Within r2SCAN on HSE06 geometries, In substituting for Sn (In_Sn) in rutile SnO2 (charge +1, spin 1, about C2v symmetry, nucleus: Sn with 6 O at 2.00 to 2.17 Å, 2.17 Å from the atom with the most spin, mean of 2 alike) (remark: the isotropic part lacks core polarization) is found to have a Fermi contact term of the ¹¹⁹Sn hyperfine interaction of 68.0 MHz and an anisotropic ¹¹⁹Sn hyperfine coupling constant b (A∥ = a + 2b) of 2.17 MHz.